- wurtzite aluminum nitride (P63mc), beryllium-zinc pair (BeAl–ZnAl), charge -1, spin 1/2, about Cs symmetry, nucleus: N with 3 Al at 1.85 to 1.86 Å and 1 Zn at 1.96 Å, 3.32 Å from the atom with the most spin: hybrid DFT (HSE06) principal ¹⁴N hyperfine value (smallest in size) -0.64 MHz, principal ¹⁴N hyperfine value (middle in size) -0.66 MHz, principal ¹⁴N hyperfine value (largest in size) 5.20 MHz, core-polarization part of the isotropic ¹⁴N hyperfine coupling -1.82 MHz